(100) SrMgAg surface [P4/nmm], 4.5 Å thin film; r²SCAN+SOC (remark: doubtful: it includes the strain energy of another functional's geometry); γ_surf: 0.61 J/m²
(100) In₂GaAlTe₄ surface [I-42m], 8.3 Å thin film; HISS (remark: doubtful: it includes the strain energy of another functional's geometry); γ_surf: 0.14 J/m²
Ta2W3Si10 [C2/m], (100) surface, 12.5 Å film; LDA (remark: doubtful: it includes the strain energy of another functional's geometry); γ_surf: 2.60 J/m²
(010) Zr₂TiIr₂In₃ surface [Amm2], 19.3 Å thin film; MS-B86bl (remark: doubtful: it includes the strain energy of another functional's geometry); γ_surf: 1.84 J/m²
(110) CsKAgSb surface [Ama2], 5.1 Å thin film; PBEsol; γ_surf: 0.35 J/m²
Y2ScGe2 [P4/mbm], (101) surface, 9.1 Å film; r²SCAN+D3(BJ); γ_surf: 1.81 J/m²
SrZnBiSb [I4/mmm], (100) surface, 9.0 Å film; r2SCAN; γ_surf: 0.47 J/m²
(010) Tl₃Cd₂I₇ surface [Pbam], 14.7 Å thin film; PBEsol; γ_surf: 0.10 J/m²
(110) Ti₂Mo₆Al surface [C2/m], 8.3 Å thin film; LDA (remark: doubtful: it includes the strain energy of another functional's geometry); γ_surf: 3.06 J/m²
(010) BaSr₂RhO₅ surface [Immm], 5.9 Å thin film; r²SCAN+D3(BJ)-ATM; γ_surf: 1.52 J/m²
(110) VRuCoGa surface [F-43m], 8.2 Å thin film; LDA (remark: doubtful: it includes the strain energy of another functional's geometry); γ_surf: 2.35 J/m²
(010) Hg₃SeTe₂ surface [Imm2], 13.6 Å thin film; HSE06 (remark: doubtful: it includes the strain energy of another functional's geometry); γ_surf: 0.11 J/m²
Mg3RhCu2 [P4/mmm], (110) surface, 6.6 Å film; r2SCAN; γ_surf: 1.29 J/m²
(100) NaBaAgSnSe₄ surface [I-4], 11.1 Å thin film; HSE06; γ_surf: 0.22 J/m²
Nb8Au [I4/mmm], (100) surface, 4.8 Å film; HSE06 (remark: doubtful: it includes the strain energy of another functional's geometry); γ_surf: 2.81 J/m²
(0001) Sr₃CoC₃N₃ surface [P6₃/m], 10.7 Å thin film; r²SCAN+rVV10; γ_surf: 0.82 J/m²
LaPtAuGa2 [P4/nmm], (110) surface, 8.7 Å film; r2SCAN; γ_surf: 1.18 J/m²
Ti2NbAl9 [Immm], (001) surface, 11.5 Å film; r2SCAN; γ_surf: 1.97 J/m²
Sc3PdAg2 [P4/mmm], (101) surface, 9.5 Å film; HISS (remark: doubtful: it includes the strain energy of another functional's geometry); γ_surf: 1.43 J/m²
(101) YGa₆ surface [P4/nbm], 9.2 Å thin film; PBEsol; γ_surf: 1.06 J/m²
Ti2In2N [R-3m], (11-20) surface, 10.9 Å film; r2SCAN; γ_surf: 1.31 J/m²
(10-10) CoAl₃ surface [P-3m1], 14.6 Å thin film; BLYP (remark: doubtful: it includes the strain energy of another functional's geometry); γ_surf: 0.41 J/m²
Au2Bi3 [P63/mmc], (0001) surface, 20.0 Å film; r²SCAN+SOC; γ_surf: 0.41 J/m²
Heusler TiNi2Ga [Fm-3m], (110) surface, 8.2 Å film; SevenNet-l3i5 (machine-learned potential); γ_surf: 1.33 J/m²